First-principles data

1. Ge (Fd-3m) substitutionally doped with 1.4×10²¹ cm⁻³ O (3.12 at.%), periodic array of neutral dopants, at the undoped r2SCAN lattice, site symmetry mm2, no spin-orbit coupling, conduction band edge taken at L: LAK on r2SCAN geometries (remark: not checked against measurements; the host is distorted throughout the cell; another form is close in energy, and other methods may prefer it; its carriers are neither clearly free nor bound; the valence band edge is ill-defined) shift on doping of the lowest level into which the valence band edge splits -0.440 eV, spectral weight of the lowest level into which the valence band edge splits 13 %, shift on doping of the second-lowest level into which the valence band edge splits -0.361 eV, spectral weight of the second-lowest level into which the valence band edge splits 25 %, shift on doping of the third-lowest level into which the valence band edge splits 0.049 eV, spectral weight of the third-lowest level into which the valence band edge splits 25 %
2. P_Si + H near the HfO2/Si(001) interface, 0.4 Å beneath the top (001) surface of Si in contact with HfO2, interface 1: HSE (remark: one site in one model; includes a wider rearrangement of the stack; the passivant doesn't stay bonded at the defect; not checked against measurements) binding energy (positive if bound) relative to a free H atom (charge +1 before and after) 0.91 eV, binding energy (positive if bound) relative to a free H atom (Fermi level at the VBM of Si) 2.01 eV